Task: estimate the MACE-MPA-0 (machine-learned potential) result for Sr$_{5}$CaO$_{6}$ in C2/m (biaxially strained by -2% in the (010) plane).
Answer: atomic volume 16.5 Å3/atom